Calculated properties

Zn2Mg2S3Se [R3m], Al substituting for Zn (Al(Zn)) (next to 4 S), 1 in 8
functional: PET-OMat-S (machine-learned potential)
substitution energy: 0.2 eV